HfTiSSe3 in P3m1 by PBE+D3(BJ) -> DOS within ~0.4 eV of E_F 0.204 states/eV per atom
rhombohedral ScTiBiAlO6 in R3, rhombohedral by PBEsol -> DOS within ~0.4 eV of E_F 0.287 states/eV per atom, spin polarization around the Fermi energy 19.18 %, largest local magnetic moment (spin contribution) 0.134 Bohr magnetons
TaSnS2 in P63/mmc, neutral Ta vacancy, 32-atom cell by r2SCAN (remark: doubtful: the k-mesh, or the interpolation on it, may be too coarse) -> DOS within ~0.4 eV of E_F 0.304 states/eV per atom
tetragonal Hf2Ti6CN7 in I4/mmm, tetragonal, Pb_Ti center (next to 1 C and 5 N), 1 out of 12 by PBEsol -> DOS within ~0.4 eV of E_F 0.394 states/eV per atom
monoclinic GaB5Sb3As3 in Cm, monoclinic by PBE -> DOS within ~0.4 eV of E_F 0.076 states/eV per atom, mixing enthalpy with respect to Cm GaB5As6 and Cm GaB5Sb6 64.22 meV/atom
tetragonal ZrCuSiAs in P4/nmm, tetragonal, Ni_Si center, doped with 25% nickel by LDA -> DOS within ~0.4 eV of E_F 0.351 states/eV per atom
fcc Cu, neutral H_i center, cell size N_atoms = 27 by PBE -> DOS within ~0.4 eV of E_F 0.282 states/eV per atom
trigonal TaNbCN in P3m1, trigonal, P_C center (next to 6 Ta), 1 out of 8 by PBEsol -> DOS within ~0.4 eV of E_F 0.365 states/eV per atom
trigonal Ta6CN2 in P312, trigonal by r2SCAN -> DOS within ~0.4 eV of E_F 0.289 states/eV per atom, Voigt–Reuss–Hill shear modulus 162.2 GPa, VRH-averaged elastic modulus E 411.4 GPa, Γ-point frequency of the computational cell's topmost phonon branch 682.5 cm⁻¹
Sr3HfTaNbO9 in Amm2 by rSCAN -> DOS within ~0.4 eV of E_F 0.188 states/eV per atom
orthorhombic Y2AlSi2 in Immm, orthorhombic by PW91 -> DOS within ~0.4 eV of E_F 0.438 states/eV per atom
Hf2AuAl3 in R-3m, neutral Hf-on-Al antisite, 24-atom cell by LDA -> DOS within ~0.4 eV of E_F 0.644 states/eV per atom